Simulation summary

Q: What does r2SCAN give for TaNbS3 in P6322?
A: The average volume per atom is 18 A^3/atom.

Q: What does r2SCAN give for a (110)-oriented La3Si2O surface in C2/c, No. 15?
A: The electron work function is 1.9 eV.

Q: What does r2SCAN give for TiIrGa5 in P4/mmm, No. 123?
A: The calculated band-gap energy is 0.0 eV.

Task: estimate the r2SCAN result for ZnSiAs2 in Pmc21, No. 26.
Answer: net magnetization 0.0 Bohr magnetons per atom